Computed values

Calculations on decomposition of adsorbed SiBr₃CH₃ to adsorbed SiBr₃ and adsorbed CH₃ on the Mo(110) surface with rev-vdW-DF2 (remark: not checked against measurements) yield a reaction energy at infinite separation of the adsorbed species of -0.92 eV.
With rev-vdW-DF2, we obtain for CNH2 adsorbed on Ru(10-15) a sum of net atomic Bader charges over the adsorbate of -0.49 e, an adsorption-induced work function change at a coverage of one adsorbate per 1.35 nm² of -0.33 eV and a top harmonic vibrational frequency of the adsorbed species of 3390 cm-1.
Calculations on gaseous Sn(SiH3)(CH3)3 with ωB97X-D3(BJ) yield an electric dipole magnitude of 0.91 D.
With r2SCAN+rVV10, we obtain for a Hf atom (bonded to 4 I, and to 4 Ir of the surface) of intact adsorbed HfI4 on clean (111) surface of iridium (coverage 0.98 per nm²) (remark: partly dissociated, with a bond stretched by over 18%; at best metastable, as a reacted form is lower) a smallest bonded Hf–I distance of 2.82 Å, a max. Hf-I bond distance of 3.33 Å, a shortest adsorbate–surface Hf–Ir distance of 2.45 Å, a Hf-Ir bond length to surface (max) of 3.19 Å and a vertical distance above the highest heavy atom of the adsorbate-free surface of 2.2 Å.
Calculations on HCOOH adsorbed on a free monolayer of MoS2 (coverage 0.72 per nm², intact) with RPBE-D3//r2SCAN+rVV10 (remark: not checked against measurements) yield an adsorption energy (negative if bound) of -0.23 eV.
With rev-vdW-DF2//r2SCAN+rVV10, we obtain for the ligand transfer F* + AlCl(CH3)2 → Cl* + AlF(CH3)2, which hands Cl to a top Zn atom (originally bonded to 5 F) on ZnF2(110) (1.65 nm² cell) (remark: r2SCAN+rVV10 missed its lab check on barriers; a higher saddle may lie on the way; a lower path may exist; the product has a lower form) an effective barrier including desorption, defined as the largest rise from any state to a later state of 1.79 eV.
With r2SCAN, we obtain for monoclinic (P21/c) ZrO2 with Se on 6.25% of the anion sites (stress-free, Zr32O60Se4 cell) (remark: not checked against measurements) a ⟨ε∞⟩ of 5.58.
With PBE0-D3(BJ)/SMD//B3LYP-D4, we obtain for the aqueous cleavage of the Ga-O bond of Ga(OH)2(H2O)-OSn(OH)3 (a cluster model of an oxide of In, Ga, Zn or Sn, such as IGZO or ITO) by acid hydrolysis with H3O⁺ (3 further explicit waters, etchant at 1 mol/L, hydrolysis) (remark: this method missed its lab check; the change with temperature is unreliable; the metal has fewer neighbors than in many solids, so may react far more easily than its film; the metal may hold too few waters; ωB97M-V's barriers on metals are below measured ones; forms with a further bridge, which can be much lower, were left out) a log10 of the per-bond transition state theory rate in s⁻¹ at 80 °C in 1 M etchant of 6.7 and a log10 of the per-bond transition state theory rate in s⁻¹ at 160 °C in 1 M etchant of 7.6.
Calculations on rutile TiO₂ with 1 Be_Ti and 1 V_O per 12-f.u. cell (lowest arrangement found, stress-free, space group P1, the ideal rutile cell's axes a ≤ b) with PBEsol on r2SCAN+rVV10 geometries (remark: this method missed its lab check) yield an optical relative permittivity parallel to a of 6.39, a clamped-ion permittivity along the b axis of 6.34 and a cc component of the high-frequency dielectric tensor ε∞ of 7.52.
With RPBE//r2SCAN+rVV10, we obtain for the reaction In(Me2amd)2* + F* + H(Me2amd)(g) → In(Me2amd)3* + HF(g) (Me2amd = N,N'-dimethylacetamidinate) at a top In atom (originally bonded to 6 F) on InF3(01-12) (1.17 nm² cell) (remark: not checked against measurements; a state may be metastable; crowded by its periodic images) a reaction energy of the ligand uptake step of 0.95 eV.
Calculations on wurtzite-type ZnO with magnesium substituted on 4.17% of the cation sites (stress-free, one quasi-random Zn46Mg2O48 cell, lowest unconstrained path found for polarization reversal in 48 formula units) with HSE06 on r2SCAN+rVV10 geometries yield a computed band gap (at the transition state) of 2.7 eV.
Calculations on Ag adatom on free-standing graphene with a tetravacancy (one C and its three nearest neighbours removed) (where it lands, in a periodic sheet of 68 atoms) with r2SCAN+rVV10 yield an E_vac − EF on the atom's side of 4.43 eV.
Calculations on SiMe2Cl2 adsorbed on bare Si(100), with buckled dimers (p(2×2)) (coverage 0.85 per nm², reacted: split into SiC2H6Cl (on Si) and Cl (on Si), 1 Si-Cl bond opened) with rev-vdW-DF2//r2SCAN+rVV10 (remark: the same calculation in r2SCAN+rVV10 missed its lab check; other products may be lower) yield a reactive adsorption energy relative to the gas-phase molecule (negative = exothermic) of -2.27 eV.
Calculations on the reaction Rh(cod)(Cp)* → Rh(cyclo[CCHCHCHCH])(cod)* + H* on Rh(111) precovered with 5.7 NH per nm² (1.57 nm² cell, cod: 1,5-cyclooctadiene) with rev-vdW-DF2 (remark: this method missed its lab check on clean surfaces' barriers) yield a forward activation barrier from the adsorbed reactant of 0.87 eV.
Calculations on an O atom (neighbours Ga at 1.85 Å (which has 4 O), Zn at 1.98 Å (4 O), In at 2.17 Å (6 O)) in reduced-density amorphous InGaZnO₄ (ρ = 5.24 g cm⁻³) (defect-free, quenched sample 8) with LAK ΔSCF on r2SCAN geometries (remark: not checked against measurements; a learned potential made the glass) yield an O 1s chemical shift in binding energy, referenced to the average of all O sites in the defect-free film of -0.43 eV.
Calculations on Si-site Y in alpha-quartz O₂Si (P3₂21) (charge 0, spin 1/2, about C1 symmetry, nucleus: Y with 6 O at 2.02 to 2.88 Å, part of the defect, 2.59 Å from the atom with the most spin) with HSE06 yield a site spin magnetisation (Voronoi-cell integration) of -0.005 electrons, a PAW-sphere s spin population of the atom of -0.001 electrons, a p-orbital spin population in the atom's PAW sphere of -0.002 electrons and a d contribution to the site's PAW-sphere spin magnetisation of -0.005 electrons.
Calculations on gaseous GaMe2 (name: dimethylgallium) with ωB97M-V//ωB97X-D3(BJ) yield an RMS radius of the excess-electron orbital in the relaxed anion of 2.2 Å.
With r2SCAN, we obtain for a Zn atom (bonded to 4 O; 3.78 Å from the defect) at an O vacancy holding one H (charge -1; as H on metal; the missing O was bonded to 1 Ga and 2 Zn; nearest metals Zn at 1.6 Å, Zn at 1.7 Å, Zn at 2.1 Å, Zn at 2.2 Å and Zn at 3.3 Å) in In-Ga-Zn oxide (amorphous, 1:1:4 metal atomic ratio) (remark: such values missed their lab check; a learned potential made the glass; it may ionize in a larger cell; metals trap two of the electrons, and in HSE06 such forms are almost never as stable as charge +1; includes a lasting rearrangement of the glass) a ⁶⁷Zn quadrupole coupling constant (C_Q) of -21.7 MHz and an asymmetry ηQ of the quadrupole coupling tensor of 0.58.
With binary-encounter-Bethe (BEB) theory on Hartree-Fock orbitals with an ωB97M-V threshold, we obtain for gaseous BF (name: boron monofluoride) (remark: not checked against measurements) a total electron-impact ionization cross section Q_ion(12 eV) of 0.0917 Å², a total electron-impact ionization cross section Q_ion(15 eV) of 0.426 Å², a total electron-impact ionization cross section Q_ion(20 eV) of 0.864 Å², a total electron-impact ionization cross section Q_ion(30 eV) of 1.68 Å², a total electron-impact ionization cross section Q_ion(50 eV) of 2.43 Å² and a total electron-impact ionization cross section Q_ion(70 eV) of 2.67 Å².
Calculations on the aqueous cleavage of the Ga-N bond of Ga(OH)2(H2O)-NH2 (a cluster model of GaN) by HCl (3 further explicit waters, etchant at 1 mol/L, its parts already together, a path on which the metal first binds the new group) with ωB97M-V/SMD//B3LYP-D4 (remark: this method missed its lab check; includes the metal's uptake of water; the metal may hold too few waters) yield an Eel(reactant complex) − Eel(separated reactants) of -81.5 kJ mol⁻¹, an electronic energy of the first transition state (Ga-Cl bond formation) relative to the separated reactants of -77.3 kJ mol⁻¹, an electronic energy of the pre-cleavage intermediate bearing a new non-water ligand on the metal, referenced to the free reactants of -98.5 kJ mol⁻¹, an electronic energy of TS2 (Ga-N bond cleavage) relative to the separated reactants of -49.9 kJ mol⁻¹ and a ΔEel(separated reactants → product complex) of -100.8 kJ mol⁻¹.
Calculations on an O atom (bonded to 1 In, 2 Ga and 1 Zn; 3.41 Å from the defect) at interstitial H (charge -1; as a hydroxyl; nearest metals Zn at 2.5 Å, In at 2.6 Å, In at 2.6 Å, Zn at 2.9 Å and Ga at 3.0 Å) in In-Ga-Zn oxide (amorphous, 2:2:1 metal atomic ratio) with r2SCAN (remark: such values missed their lab check; a learned potential made the glass; metals trap two of the electrons, and in HSE06 such forms are almost never as stable as charge +1; includes a lasting rearrangement of the glass) yield a ¹⁷O quadrupole coupling constant (C_Q) of 4.46 MHz and an asymmetry ηQ of the quadrupole coupling tensor of 0.74.
With r2SCAN+rVV10, we obtain for adsorbate-free Pd(110) (0.86 nm² cell) (remark: its electronic state is in doubt; r2SCAN+rVV10's magnetism here may be an artefact) a φ of 4.75 eV.
With PBE0-D3(BJ)/SMD//B3LYP-D4, we obtain for the breaking of the Ge-H bond by aqueous OH⁻ in germanium modeled as the cluster GeH(GeH₃)₂-H (3 further explicit waters, etchant at 1 mol/L, an alternative to the lowest path found, direct path with no adduct) (remark: this method missed its lab check; ωB97M-V's barriers for Ge and SiGe are far above those from measured etch rates) a Gibbs energy of activation at 25 °C taken as the largest increase from the reactants or any preceding minimum of 130.8 kJ mol⁻¹.
Calculations on the reaction Hf(CO)2* + 4 F* → Hf vacancy + HfF4(CO)2(g) at a top Hf atom (originally bonded to 5 F and 1 O) on F-covered amorphous HfO₂ (6.7 F atoms/nm²) (1.19 nm² cell) with r2SCAN+rVV10 (remark: not checked against measurements; a state may be metastable; one patch of a glass that a learned potential made; the surface is metastable, as it has a lower form) yield an energy to desorb the etch product of 3.96 eV.
Calculations on a surface O atom (bonded to 2 Al, and to Si of the adsorbate; 0.1 Å above the adsorbate-free surface's top heavy atom) beside the adsorbed product of the step SiMe2(NMe2)2 → SiMe2(NMe2)* + NMe2* on bare alpha-Al₂O₃ (0001) (coverage 0.73 per nm²) with r2SCAN+rVV10 (remark: the product may have lower forms) yield a smallest bonded O–Al distance of 1.86 Å, a max. O-Al bond distance of 1.92 Å and a surface–adsorbate O–Si bond length of 1.70 Å.
With r2SCAN+rVV10, we obtain for one N2 molecule in amorphous SiOCN with 11% H (modelled as Si40O40N18C10H14) (at one cell's bottleneck, in a ring of 8 Si, 1 C, 2 N and 5 O atoms, centred 2.14 Å from the nearest atom of the undisturbed glass, closest contact N to H 2.38 Å, at the transition state) (remark: the glass is a bond-switching model; for the intact gas, which may also react with the glass) a highest harmonic normal-mode frequency of the gas species with the glass network fixed of 2480 cm-1, a 2nd highest harmonic eigenfrequency of the guest with the glass immobilised of 230 cm-1, a 3rd highest guest harmonic frequency in the frozen-host approximation of 210 cm-1, an ω_harm of the guest (4th highest mode, fixed host) of 180 cm-1 and an ω_harm of the guest (5th highest mode, fixed host) of 150 cm-1.
With HSE06, we obtain for N on O's site in amorphous In2O3 (at an O site originally bonded to In at 2.06 Å, In at 2.13 Å, In at 2.21 Å, In at 2.44 Å) (remark: a learned potential made the glass; not checked against measurements, and a related check on crystals missed; one site in one model) a transition level (+/-) above Ev of 1.54 eV.
With r2SCAN + harmonic transition-state theory, we obtain for diffusion of interstitial N in Ti (P6₃/mmc) (in the fastest direction, along [001], under 1 bar of N2, as if the solution stayed dilute and no compound formed) (remark: this method missed its lab check on diffusivities; beyond the dilute limit, so only a formal value) a log₁₀[Φ/(atoms m⁻¹ s⁻¹)] at 100 °C of 42.1, a log₁₀[Φ/(atoms m⁻¹ s⁻¹)] at 400 °C of 31.5 and a log₁₀[Φ/(atoms m⁻¹ s⁻¹)] at 800 °C of 26.7.
Calculations on YCu4In (F-43m) with r2SCAN yield a lattice parameter a of 7.178 Å.
Calculations on a substrate-free ZrO₂ film with a thickness of 5 cation layers, cut parallel to the (111) plane of the polar Pca21 crystal (polar axis c, with 1 × (Cl⁻ added on the positive face and H⁺ added on the negative face) per 46 Å² cell) with one-shot HSE06 on r2SCAN+rVV10 orbitals and geometries (remark: not checked against measurements; sensitive to the arrangement of H; the k-mesh can miss a band edge) yield an ionization potential E_vac − E_VBM at the positively polarized surface of 7.99 eV, an IP (P⁻ surface) of 6.71 eV, an electron affinity of the positive polar surface of 2.90 eV, a P− surface electron affinity of 1.63 eV and a computed band gap (counting any surface states) of 5.1 eV.
Calculations on gaseous RuBr2(CO) (name: dibromo(carbonyl)ruthenium) with ωB97M-V without VV10//ωB97X-D3(BJ) yield a permanent dipole moment (PDM) of 0.03 D.
With r2SCAN, we obtain for an O atom (bonded to 2 In, 1 Ga and 1 Zn; 2.95 Å from the defect) at interstitial H (charge -1; as a hydroxyl; nearest metals Zn at 2.2 Å, In at 2.4 Å, In at 2.6 Å, In at 2.7 Å and Ga at 3.0 Å) in amorphous In-Ga-Zn oxide (In:Ga:Zn = 3:1:2) (remark: not checked against measurements; a learned potential made the glass; metals trap two of the electrons, and in HSE06 such forms are almost never as stable as charge +1; without the cell's charged background, about 0.2 eV higher per unit of positive charge; with the core hole its sign may differ) an initial-state contribution to the O 1s binding energy shift from the average over O atoms in the defect-free film of 0.10 eV and an initial-state ΔBE(O 1s) vs. the same atom without the defect of -0.25 eV.